## trigonal Rb2SnAs2Se6 [P-3]
HSE06 results
theoretical VBM–CBM gap: 1.27 eV

## ZrTi2O [Cc]
r²SCAN results
theoretical VBM–CBM gap: 0.00 eV

## triclinic Sr24W7AsO48 [P-1]
r2SCANh results
theoretical VBM–CBM gap: 0.85 eV

## tetragonal CaAs2S2F4 [I4/mmm]
HSE06 results
theoretical VBM–CBM gap: 1.74 eV

## rhombohedral SrGe(BO3)2 [R-3]
r²SCAN results
theoretical VBM–CBM gap: 5.28 eV

## tetragonal SrMg8Hg7Zn16S32 [P-42m]
r2SCANh results
theoretical VBM–CBM gap: 2.74 eV

## rhombohedral AlAsO3 [R-3]
HSE06 results
theoretical VBM–CBM gap: 5.54 eV

## ErSiH [Cmcm]
HSE06 results
remark: 4f levels left out
theoretical VBM–CBM gap: 0.00 eV

## Ag2Ga2Se3S [C2]
HSE06 results
theoretical VBM–CBM gap: 1.65 eV

## orthorhombic Dy2Se2S [Immm]
HSE06 results
remark: 4f levels left out
theoretical VBM–CBM gap: 1.75 eV

## S8O [Pca21], start: r²SCAN
GW (G0W0@r2SCAN) results
theoretical VBM–CBM gap: 3.92 eV

## triclinic Mg8Cd7SnTe8Se8 [P1]
HSEsol results
theoretical VBM–CBM gap: 1.38 eV

## monoclinic Rb2CrS3 [C2/c]
HSE06 results
theoretical VBM–CBM gap: 1.20 eV

## orthorhombic Bi2SiO5 [Cmc2_1]
G0W0 with spin-orbit coupling results
theoretical VBM–CBM gap: 4.19 eV

## triclinic K4Bi2O5 [P-1]
DD-r2SCANH with spin-orbit coupling results
theoretical VBM–CBM gap: 4.93 eV

## C12F12 [P63/m]
HSE06 results
theoretical VBM–CBM gap: 5.78 eV
experiment: C12F12 (fluorographene): optical gap 3.8 eV (298 K, sheets dispersed in acetone, band-to-band emission peak, photoluminescence)

## orthorhombic ScSbO4 [Cmmm]
HSE06 results
theoretical VBM–CBM gap: 3.46 eV

## triclinic Cu16CoMo7O32 [P1]
HSE06 results
theoretical VBM–CBM gap: 0.79 eV

## half-Heusler TiPdSn [F-43m]
G0W0 with spin-orbit coupling results
theoretical VBM–CBM gap: 0.51 eV

## triclinic Ag8ScAs7Se16 [P-1]
r2SCANh results
theoretical VBM–CBM gap: 1.04 eV

## cubic La5Ru3Ga2 [I2_13]
r²SCAN results
theoretical VBM–CBM gap: 0.00 eV

## cubic CsScO2 [Fd-3m]
DD-r2SCANH with spin-orbit coupling results
theoretical VBM–CBM gap: 6.03 eV

## orthorhombic Rb2SrBr4 [Pbam]
HSE06 results
theoretical VBM–CBM gap: 5.46 eV

## orthorhombic Ca23CuF48 [Cmmm]
HSE06 results
theoretical VBM–CBM gap: 4.96 eV